r²SCAN-D4/SMD//B3LYP-D4 with 12 explicit outer waters run on the aqueous half-reaction [SnCl3(H2O)3]⁺ + 2 e⁻ ⇌ [SnCl3]⁻ + 3 H2O (remark: the method's mean absolute error on like measurements is 0.30 V) finished: standard reduction potential vs SHE = 0.05 V
HSE06 on r²SCAN geometries run on a-In–Ga–Zn–O with cation ratio In:Ga:Zn = 1:1:4, In atom (neighbours O at 2.16, 2.16, 2.20, 2.22, 2.23 and 2.31 Å; nearest metal Zn at 3.05 Å; 5.56 Å from the defect) at an O vacancy (charge +1; the missing O was bonded to 4 Zn; nearest metals Zn at 2.0 Å, Zn at 2.1 Å, Zn at 2.2 Å, Zn at 3.2 Å and Zn at 3.3 Å) (remark: a learned potential made the glass; this form is never the stable one in HSE06) finished: net s spin on the atom (in its PAW sphere) = 0.003 electrons, net p spin on the atom (in its PAW sphere) = 0.001 electrons, net d spin on the atom (in its PAW sphere) = 0.001 electrons
B2GP-PLYP-D3(BJ)//ωB97X-D3(BJ) run on the gas-phase dissociative ionization e⁻ + Rh(CO)(NO) → Rh(CO) + NO⁺ + 2 e⁻ (remark: not checked against measurements) finished: thermochemical threshold energy at 0 K = 12.12 eV
HSE06 ΔSCF on r²SCAN+rVV10 geometries run on zinc-blende ZnS(110), with one H2S for each top Zn, a third of them split into SH and H, Hf atom (in C6H18HfN3; bonded to 3 N, and to 2 S of the surface) of the adsorbed product of the step S-H* + Hf(NMe2)4 → S-Hf(NMe2)3* + HNMe2, at a coverage of 0.82/nm² (remark: its lab check passed, but had no case like this; the surface is metastable, as it has a lower form; its calibration, in a metal, may not carry over; the product may have lower forms; less sure for a transition metal in a compound) finished: core-level Hf 4f7/2 binding energy (from the vacuum level of the adsorbate-free surface, calibrated to one measured line) = 20.02 eV
PBEsol ΔSCF on r²SCAN+rVV10 geometries run on bare Al(111) surface, surface Al atom (bonded to 9 Al, and to O of the adsorbate; 0.1 Å above the adsorbate-free surface's top heavy atom; one of 3 alike) beside reacted O3 (split into 3 × O (on Al)), at a coverage of 0.91/nm² (remark: its lab check passed, but had no case like this; other products may be lower) finished: core-level Al 2p3/2 binding energy (from the Fermi level, calibrated to one measured line) = 73.13 eV, core-level Al 2p3/2 binding-energy shift (relative to the substrate's own line) = 0.49 eV
RPBE//rev-vdW-DF2 run on SiH on Si-terminated TiSi(210) (b < c < a setting) (remark: the same calculation in rev-vdW-DF2 missed its lab check) finished: formation energy (against SiH4(g) and H2(g)) = 0.24 eV
GGA-PBEsol run on lone Ta ad-atom directly on TiN(100), with no layer in between, prior to any reaction with the substrate (remark: the same calculation in r2SCAN+rVV10 missed its lab check) finished: binding energy against the free atom (positive if bound) = 4.73 eV
r²SCAN+rVV10 run on slab model of the antipolar orthorhombic Pbca HfO₂ (100) surface (free-standing, 12 cation layers), indexed with a = 10.0 Å, b = 5.2 Å, c = 5.0 Å, no adsorbates (remark: not checked against measurements) finished: mean bond length of O bound to 2 cations (at the surface) = 1.98 Å, mean Bader charge of O bound to 2 cations (at the surface) = -1.23 e, mean bond length of O bound to 4 cations (at the surface) = 2.21 Å, mean Bader charge of O bound to 4 cations (at the surface) = -1.36 e
r²SCAN+rVV10 run on selenium adatom on free-standing single-layer 1T-PtSe₂ (remark: depends on the cell's size; such values missed their lab check) finished: transition level above valence band (0/-1) = 1.93 eV, transition level below conduction band (0/-1) = -0.35 eV, transition level relative to the vacuum level (0/-1) = -4.02 eV
transition-state theory on r²SCAN+rVV10 run on pristine Ru(0001), reaction Ru(dmbd)(CO)3 → C9H9O3Ru* + H* (by C-H scission; Ru(dmbd)(CO)3 = tricarbonyl(2,3-dimethylbutadiene)ruthenium) at a full inhibitor layer of aniline (bound by aniline → C6H6N* + ½ H2; 1.9 per nm²), 1.57 nm² slab cell, gas phase at 10 Pa (remark: not checked against measurements; an unconfirmed saddle; other bonds change too; with estimated vibrations) finished: log10 of the net rate per site in s⁻¹, ignoring competing reactions (150 °C) = 4.2, log10 of the net rate per site in s⁻¹, ignoring competing reactions (250 °C) = 4.1, log10 of the net rate per site in s⁻¹, ignoring competing reactions (350 °C) = 4.1
r²SCAN on r²SCAN+rVV10 geometries run on bare W(110), N atom (bonded to H and 2 C, and to W of the surface) of intact adsorbed pyrrole, coverage 0.88 per nm² finished: Bader charge of N (ground state) = -1.20 e, Bader charge of N (with the core hole, counting its charge) = -1.21 e, adsorbate's gain of Bader electrons with the core hole (which overstates the charge transfer) = 0.73
optB88-vdW//rev-vdW-DF2 run on reaction Zn(C2H5)(hfac)* → Zn(hfac)* + C2H5* on Cu(111), hfac: hexafluoroacetylacetonate (remark: the same calculation in rev-vdW-DF2 missed its lab check) finished: activation barrier from the adsorbed reactant = 0.31 eV, energy of the transition state relative to the gas-phase reactant = -1.07 eV
r2SCAN meta-GGA run on indium zinc oxide (amorphous, 1 In per 1 Zn), O atom (bonded to 2 In and 2 Zn; 3.23 Å from the defect) at an O vacancy (charge 0; the missing O was bonded to 3 In and 1 Zn; nearest metals Zn at 1.8 Å, In at 2.0 Å, In at 2.5 Å, In at 2.7 Å and Zn at 2.8 Å) (remark: not checked against measurements; a learned potential made the glass; with the core hole its sign may differ) finished: initial-state O 1s binding-energy shift (relative to its element's mean in the defect-free film) = 0.06 eV, initial-state O 1s binding-energy shift (relative to the same atom without the defect) = 0.10 eV
PBE0-D3(BJ)//ωB97X-D3(BJ) run on CrCl₂ → CrCl + Cl (gas phase) (remark: not checked against measurements) finished: bond dissociation energy at 0 K = 3.75 eV
r2SCAN meta-GGA run on a-In–Ga–Zn–O with cation ratio In:Ga:Zn = 1:3:6, Zn atom (bonded to 5 O; 3.78 Å from the defect) at an O vacancy (charge +2; the missing O was bonded to 1 In, 2 Ga and 1 Zn; nearest metals Zn at 2.3 Å, In at 2.6 Å, Ga at 2.8 Å, Ga at 2.9 Å and Ga at 3.1 Å) (remark: such values missed their lab check; a learned potential made the glass) finished: quadrupole coupling C_Q of ⁶⁷Zn = 25.9 MHz, field-gradient asymmetry η = 0.51
DD-RSH-CAM run on ZrSiO₄ in I4₁/amd, H on the O site (remark: this charge state isn't settled) finished: distance from the H atom to its nearest neighbour, Si (charge -3) = 1.81 Å, displacement of the H atom from the lattice site (charge -3) = 1.07 Å